Simulation summary

When a defect pair of Zn on a lattice site and the vacancy (ZnSi–VSi) in elemental silicon (charge -2, spin 1, about C3v symmetry, nucleus: Si with 4 Si at 2.36 to 2.37 Å, 3.98 Å from the atom with the most spin, mean of 6 alike) is calculated with HSE06, the net spin on the atom (in its Voronoi cell) is 0.029 electrons, the net s spin on the atom (in its PAW sphere) is 0.003 electrons, the net p spin on the atom (in its PAW sphere) is 0.011 electrons and the net d spin on the atom (in its PAW sphere) is 0.001 electrons.